Simulation summary

cubic Nb6RhGa (Pm-3, cubic)
functional: r²SCAN
bare intraband plasma frequency ħω_p: 3.34 eV
lowest plasmon excitation energy: 20.20 eV
LSPR quality factor −ε′/ε″ (λ = 633 nm): 0.35
percentage of solar radiation absorbed by an opaque slab: 32 %
T_lum (film thickness 10 nm): 14 %
mean imaginary part of the interband dielectric function from 800 to 2500 nm: 69

Nb3GeC2 (P63/mmc)
functional: r²SCAN
mean Bader atomic volume of niobium: 12.4 Å3
mean Bader atomic volume of germanium: 19.7 Å3
mean Bader atomic volume of carbon: 11.4 Å3

MgCoBO4 (Pnma)
functional: r²SCAN+U
electric field gradient Vzz at Mg: 1.22 ×10²¹ V/m²
asymmetry parameter η of the Mg EFG tensor: 0.14
magnitude of CQ(Mg): 5.87 MHz
highest nuclear quadrupole resonance frequency of magnesium: 1.75 MHz
electric field gradient Vzz at Co: 5.12 ×10²¹ V/m²
asymmetry parameter η of the Co EFG tensor: 0.52

Ruddlesden–Popper Li2CaTa2O7 (Pnma, orthorhombic)
functional: r²SCAN
magnitude of CQ(Ca): 1.83 MHz
highest nuclear quadrupole resonance frequency of calcium: 0.389 MHz
electric field gradient Vzz at Ta: -15.3 ×10²¹ V/m²
asymmetry parameter η of the Ta EFG tensor: 0.22
magnitude of CQ(Ta): 1172 MHz
highest nuclear quadrupole resonance frequency of tantalum: 250 MHz

monoclinic ZnInCl3 (Cc, monoclinic)
functional: r²SCAN+rVV10 shifted to the HSE06 gap
principal refractive index at 589 nm (axis inclined 3° to c): 1.95
n (E ∥ b, λ = 589 nm): 1.99
principal refractive index at 589 nm (axis close to the bc-plane normal): 2.01

hexagonal Sr3Ca2Sb3 (P63/mcm, hexagonal)
functional: r²SCAN+rVV10
Pugh ratio (K/G): 1.41
longitudinal speed of sound: 4.05 km s⁻¹
transverse speed of sound: 2.44 km s⁻¹
average sound velocity: 2.70 km s⁻¹
Debye characteristic temperature: 249 K
κL,min: 0.48 W m-1 K-1

rhombohedral Ca3Pt6SiB2 (R-3m, rhombohedral)
functional: r²SCAN
Ca 3d PDOS at EF (states/eV/Ca atom): 0.25
Pt 5d PDOS at EF (states/eV/Pt atom): 0.20
Si 3p PDOS at EF (states/eV/Si atom): 0.37
B 2p PDOS at EF (states/eV/B atom): 0.26

orthorhombic Sr3Mg2Au3Sn (Amm2, orthorhombic)
functional: r²SCAN
intensity reflection coefficient at 450 nm: 52 %
intensity reflection coefficient at 550 nm: 57 %
intensity reflection coefficient at 633 nm: 60 %
intensity reflection coefficient at 650 nm: 60 %

CaFe2(PO4)2(OH) (Pbam)
functional: r²SCAN+U
Pugh ratio (K/G): 2.12
longitudinal speed of sound: 7.03 km s⁻¹
transverse speed of sound: 3.78 km s⁻¹
average sound velocity: 4.23 km s⁻¹
Debye characteristic temperature: 565 K
κL,min: 1.6 W m-1 K-1

Rb3Ni2PaO6 (C2/m)
functional: HSE06
calculated energy gap: 4.65 eV

hexagonal YZr2Zn6 (P6/mmm, hexagonal)
functional: r²SCAN
ρλ along the worst axis: 19.5 ×10⁻¹⁶ Ω m²

tetragonal InTiIrO6 (P42nm, tetragonal)
functional: r²SCAN
mean Ir spin moment together with the spin it induces in its surroundings: 1.84 μ_B

rhombohedral Rb3Bi3ZrS8 (R-3m, rhombohedral)
functional: r²SCAN shifted to the HSE06 gap + spin-orbit coupling
calculated absorption edge offset above Eg: 0.44 eV
direct-transition absorption onset at α = 10 × 10⁴ cm⁻¹: 2.41 eV
absorption coefficient at 589 nm from direct transitions: 0.00 per μm
maximum theoretical PV efficiency for a 0.5-micrometer-thick absorber (direct absorption only): 12.5 %

monoclinic Ba2CaSb2 (P21/c, monoclinic)
functional: r²SCAN+rVV10 shifted to the HSE06 gap
calculated absorption edge offset above Eg: 0.02 eV
direct-transition absorption onset at α = 10 × 10⁴ cm⁻¹: 2.21 eV
absorption coefficient at 589 nm from direct transitions: 6.9 per μm
maximum theoretical PV efficiency for a 0.5-micrometer-thick absorber (direct absorption only): 23.7 %

monoclinic Ag2AuZnGa (P21/m, monoclinic)
functional: r²SCAN
interband part of Im ε(ω) at a photon energy of 0.5 eV: 104
interband part of Im ε(ω) at a photon energy of 0.75 eV: 69
interband part of Im ε(ω) at a photon energy of 1 eV: 39
interband part of Im ε(ω) at a photon energy of 1.25 eV: 30
interband part of Im ε(ω) at a photon energy of 1.5 eV: 21
interband part of Im ε(ω) at a photon energy of 2 eV: 19

Zr8ZnSn2 (C2/m)
functional: r²SCAN
average volume per atom: 22.0 Å3/atom

orthorhombic Y2PtAuAl4 (Amm2, orthorhombic)
functional: r²SCAN
formation energy from the elements: -0.91 eV/atom

monoclinic PdPt2F9 (C2, monoclinic)
functional: r²SCAN
Pugh ratio (K/G): 2.14
longitudinal speed of sound: 2.43 km s⁻¹
transverse speed of sound: 1.30 km s⁻¹
average sound velocity: 1.46 km s⁻¹
Debye characteristic temperature: 181 K
κL,min: 0.49 W m-1 K-1

monoclinic HfTaPt4 (C2/m, monoclinic)
functional: r²SCAN
46 component of the elastic stiffness tensor in Voigt notation: -18.2 GPa

CaCu2P4 (Fddd)
functional: r²SCAN
magnitude of CQ(Cu): 9.94 MHz
highest nuclear quadrupole resonance frequency of copper: 5.41 MHz
electric field gradient Vzz at P: -9.59 ×10²¹ V/m²
asymmetry parameter η of the P EFG tensor: 0.79

orthorhombic KNa2PtO2 (Pnnm, orthorhombic)
functional: r²SCAN shifted to the HSE06 gap
RI (long-wavelength limit): 1.96
clamped-ion dielectric permittivity ε(∞): 3.84
optical constant n at 589 nm: 2.08
static electronic birefringence: 0.067
birefringence at 589 nm: 0.339
direct-transition absorption onset at α = 1 × 10⁴ cm⁻¹: 1.75 eV

Ti3Al (P63/mmc)
functional: r²SCAN
interband part of Im ε(ω) at a photon energy of 0.5 eV: 80
interband part of Im ε(ω) at a photon energy of 0.75 eV: 57
interband part of Im ε(ω) at a photon energy of 1 eV: 43
interband part of Im ε(ω) at a photon energy of 1.25 eV: 32
interband part of Im ε(ω) at a photon energy of 1.5 eV: 24
interband part of Im ε(ω) at a photon energy of 2 eV: 26

CdSnSbAs (I212121)
functional: r²SCAN+rVV10
N(EF) including spin-orbit coupling: 0.002 per eV per atom

monoclinic Rb3K2PuO6 (C2/m, monoclinic)
functional: r²SCAN
average volume per atom: 19.0 Å3/atom

tetragonal Th5GeSb4 (I4/m, tetragonal)
functional: r²SCAN+rVV10
density of electronic states at εF: 0.65 per eV per atom

tetragonal Ca5Hg3 (I4/mcm, tetragonal)
functional: r²SCAN
density of electronic states at εF: 0.80 per eV per atom

tetragonal CsK2ReO4 (I-4, tetragonal)
functional: r²SCAN
energy above the convex hull: 28 meV/atom
energy of cohesion: 4.47 eV/atom
density: 4.60 g/cm^3
E_form (SOC): -1.801 eV/atom

K2NpO2Br4 (C2/m)
functional: r²SCAN+rVV10
electron mass 21° off the [10−1] direction: 34 mₑ

rhombohedral TlSnBr3 (R3c, rhombohedral)
functional: r²SCAN+rVV10
energy above the convex hull: 44 meV/atom
energy of cohesion: 2.91 eV/atom
density: 5.44 g/cm^3
E_form (SOC): -0.813 eV/atom

SrZn2Bi2 (Fmmm)
functional: r²SCAN+rVV10
Sr 4d PDOS at EF (states/eV/Sr atom): 0.16
Zn 3d PDOS at EF (states/eV/Zn atom): 0.005
Bi 6s PDOS at EF (states/eV/Bi atom): 0.027
Bi 6p PDOS at EF (states/eV/Bi atom): 0.35

orthorhombic Nd2AuP3 (Pnma, orthorhombic)
functional: r²SCAN
N(EF) including spin-orbit coupling: 0.09 per eV per atom

FrHoCdSe3 (Cmcm)
functional: HSE06
remark: 4f levels left out
calculated energy gap: 2.97 eV